[DD-PBE0 on HSE06 geometries] HfZrO4 (Pc), Sc on Hf's site next to Si on Hf's site, polar orthorhombic phase, Hf and Zr in alternate (001) planes, charge 0, spin 1/2, about C1 symmetry, nucleus: Zr with 7 O at 2.04 to 2.34 Å, 3.53 Å from the atom with the most spin (remark: a lower, rearranged state exists; the isotropic part lacks core polarization): Zr-91 spin-dipolar hyperfine constant A_dip (A∥ = A_iso + 2A_dip) = -0.20 MHz
[DD-PBE0 on HSE06 geometries] monoclinic ZrO2 (P21/c), Ti on Zr's site next to a vacancy of O, charge -1, spin 1/2, on the O site with 3 Zr at a mean 2.09 Å, about C1 symmetry, nucleus: Zr with 6 O at 2.04 to 2.29 Å, 3.85 Å from the atom with the most spin (remark: hardly checked against measurements for such a metal; the isotropic part lacks core polarization): Zr-91 spin-dipolar hyperfine constant A_dip (A∥ = A_iso + 2A_dip) = 3.74 MHz
[HSE06] alpha-Al2O3 (R-3c), Cl on O's site next to Zr on Al's site, charge +1, spin 1/2, about C1 symmetry, nucleus: Zr with 5 O at 2.01 to 2.27 Å and 1 Cl at 2.39 Å, part of the defect and with the most spin (remark: hardly checked against measurements for such a metal; the orbital term is left out, and may be large; the isotropic part lacks core polarization): Zr-91 spin-dipolar hyperfine constant A_dip (A∥ = A_iso + 2A_dip) = 24.4 MHz
[PBEsol on HSE06 geometries] 2H-aluminium nitride, O dopant on a N site paired with a Zr dopant on an Al site, charge -1, spin 1/2, about Cs symmetry, nucleus: Zr with 1 O at 2.11 Å and 4 N at 2.11 to 2.80 Å, part of the defect and with the most spin (remark: hardly checked against measurements for such a metal; the orbital term is left out, and may be large; the isotropic part lacks core polarization): Zr-91 spin-dipolar hyperfine constant A_dip (A∥ = A_iso + 2A_dip) = 15.0 MHz
[DD-PBE0 on HSE06 geometries] m-hafnium dioxide, F dopant on an O site paired with a Zr dopant on a Hf site, charge 0, spin 1/2, on the O site with 3 Hf at a mean 2.08 Å, about C1 symmetry, nucleus: Zr with 6 O at 2.13 to 2.27 Å and 1 F at 2.22 Å, part of the defect and with the most spin (remark: hardly checked against measurements for such a metal; the orbital term is left out, and may be large; the isotropic part lacks core polarization): Zr-91 spin-dipolar hyperfine constant A_dip (A∥ = A_iso + 2A_dip) = -16.7 MHz
[r2SCAN on HSE06 geometries] ZrSiO4 (I41/amd), N on O's site next to a vacancy of O, charge +2, spin 1/2, about Cs symmetry, nucleus: Zr with 6 O at 2.01 to 2.22 Å and 1 N at 2.28 Å, 2.28 Å from the atom with the most spin (remark: the isotropic part lacks core polarization; in a test radical the isotropic part was over 25% off the all-electron value): Zr-91 spin-dipolar hyperfine constant A_dip (A∥ = A_iso + 2A_dip) = 0.81 MHz
[PBEsol on HSE06 geometries] cubic Y2O3 (Ia-3), Zr on Y's site, charge 0, spin 1/2, on the Y site with 6 O at a mean 2.28 Å, about C3 symmetry, nucleus: Zr with 6 O at 2.17 to 2.25 Å, part of the defect and with the most spin (remark: hardly checked against measurements for such a metal; the orbital term is left out, and may be large; the isotropic part lacks core polarization): Zr-91 spin-dipolar hyperfine constant A_dip (A∥ = A_iso + 2A_dip) = -10.1 MHz